Formula & Case & Functional & Remark & Result \\
\hline
P_Ni defect 4.2 Å beneath the Al/Ni-terminated (110) surface of NiAl & - & rev-vdW-DF2 & this method missed its lab check on pure metals & substitution energy (P taken from gaseous PH3 minus 3/2 H2, Ni returned to ferromagnetic solid Ni) 1.89 eV \\
Mo in place of one Si atom in the top plane of the Ru/Si-terminated CsCl-type RuSi(110) surface & - & BEEF-vdW on rescaled rev-vdW-DF2 geometries & the same calculation in rev-vdW-DF2 missed its lab check on pure metals & substitution energy (Mo taken from solid Mo, Si returned to solid Si) 1.84 eV; segregation energy (from the like site 4.2 Å deep, negative if this site is favored) -0.35 eV \\
θ-CuAl₂(001) slab with one H atom substituted at the Cu site 1.0 Å below its Al-terminated surface & H sits at the side of the vacancy, whose formation is included & BEEF-vdW on rescaled rev-vdW-DF2 geometries & the same calculation in rev-vdW-DF2 missed its lab check on pure metals & substitution energy (H taken from gaseous ½ H2, Cu returned to solid Cu) 1.08 eV; segregation energy (from the like site 3.5 Å deep, negative if this site is favored) -0.50 eV \\
Zn in place of one Rh atom 2.3 Å below the Al/Rh-terminated RhAl(110) surface & - & r2SCAN+rVV10 on rescaled rev-vdW-DF2 geometries & the same calculation in rev-vdW-DF2 missed its lab check on pure metals & substitution energy (Zn taken from solid Zn, Rh returned to solid Rh) 2.08 eV; segregation energy (from the like site 4.3 Å deep, negative if this site is favored) -0.63 eV \\
Sb substituting for W in amorphous WN & mean across local environments, one per site & RPBE on r2SCAN geometries & not checked against measurements; a learned potential made the glass & substitution energy (against bulk Sb and bulk W) 2.67 eV \\
P in place of one Ru atom 2.3 Å below the stepped Ru(10-15) surface & - & RPBE on rescaled rev-vdW-DF2 geometries & the same calculation in rev-vdW-DF2 missed its lab check on pure metals & substitution energy (P taken from gaseous PH3 minus 3/2 H2, Ru returned to solid Ru) 0.07 eV; segregation energy (from the like site 3.9 Å deep, negative if this site is favored) -0.59 eV \\
single platinum solute atom on a substitutional site 3.8 Å below the (100) surface of iridium & - & rev-vdW-DF2 & this method missed its lab check on pure metals; the real surface reconstructs, unlike this one & substitution energy (Pt taken from solid Pt, Ir returned to solid Ir) 0.17 eV \\
Ti_Sc defect 2.6 Å beneath the Al/Sc-terminated (111) surface of Al₃Sc & - & RPBE on rescaled rev-vdW-DF2 geometries & the same calculation in rev-vdW-DF2 missed its lab check on pure metals & substitution energy (Ti taken from solid Ti, Sc returned to solid Sc) 0.20 eV; segregation energy (from the like site 4.9 Å deep, negative if this site is favored) -0.05 eV \\
single antimony solute atom on a substitutional site 4.6 Å below the (111) surface of platinum & - & BEEF-vdW on rescaled rev-vdW-DF2 geometries & the same calculation in rev-vdW-DF2 missed its lab check on pure metals & substitution energy (Sb taken from gaseous SbH3 minus 3/2 H2, Pt returned to solid Pt) -2.12 eV \\
Cu_Rh in the outermost atomic layer of Rh(100) & - & rev-vdW-DF2 & this method missed its lab check on pure metals & substitution energy (Cu taken from solid Cu, Rh returned to solid Rh) -0.16 eV; segregation energy (from the like site 3.7 Å deep, negative if this site is favored) -0.57 eV \\
Si-terminated IrSi(011) with one Ir atom 0.6 Å below the surface replaced by In & shortest axis b, longest axis c, indium relaxes out of the lattice site & r2SCAN+rVV10 on rescaled rev-vdW-DF2 geometries & the same calculation in rev-vdW-DF2 missed its lab check on pure metals & substitution energy (In taken from gaseous InH3 minus 3/2 H2, Ir returned to solid Ir) -1.60 eV \\
P in place of one Cu atom 5.4 Å below the Cu(100) surface & - & rev-vdW-DF2 & this method missed its lab check on pure metals & substitution energy (P taken from gaseous PH3 minus 3/2 H2, Cu returned to solid Cu) -0.22 eV \\
Cu in place of one Al atom 4.4 Å below the Al/Ir-terminated IrAl(110) surface & - & BEEF-vdW on rescaled rev-vdW-DF2 geometries & the same calculation in rev-vdW-DF2 missed its lab check on pure metals & substitution energy (Cu taken from solid Cu, Al returned to solid Al) 1.98 eV \\
Si-terminated NiSi₂(111) surface with one Si atom at 1.4 Å depth replaced by Ru & - & BEEF-vdW on rescaled rev-vdW-DF2 geometries & the same calculation in rev-vdW-DF2 missed its lab check on pure metals & substitution energy (Ru taken from solid Ru, Si returned to solid Si) 0.55 eV; segregation energy (from the like site 4.6 Å deep, negative if this site is favored) 0.58 eV \\
δ-Ni₂Si(100) slab in which one Ni atom 0.7 Å below the Ni-terminated surface is replaced by Sb & shortest axis b, longest axis c, antimony relaxes out of the lattice site & r2SCAN+rVV10 on rescaled rev-vdW-DF2 geometries & the same calculation in rev-vdW-DF2 missed its lab check on pure metals; the clean slab may be magnetic & substitution energy (Sb taken from gaseous SbH3 minus 3/2 H2, Ni returned to ferromagnetic solid Ni) -1.54 eV \\
Sn in place of one Pt atom 1.0 Å below the Si-terminated PtSi(011) surface & axes b < a < c, Sn relaxes off the site & rev-vdW-DF2 & this method missed its lab check on pure metals & substitution energy (Sn taken from solid α-Sn, Pt returned to solid Pt) 1.03 eV \\